First-principles data

amorphous In-Ga-Zn oxide (In:Ga:Zn = 3:2:1), O atom (bonded to 3 In; 2.72 Å from the defect) at an O vacancy holding one H (charge -1; as H on metal; the missing O was bonded to 4 In; nearest metals In at 1.9 Å, In at 2.1 Å, In at 2.4 Å, In at 2.9 Å and Ga at 3.5 Å) by HSE06 on r2SCAN geometries (remark: such values missed their lab check; a learned potential made the glass; it may ionize in a larger cell; metals trap two of the electrons, and in HSE06 such forms are almost never as stable as charge +1) -> C_Q(¹⁷O) 6.57 MHz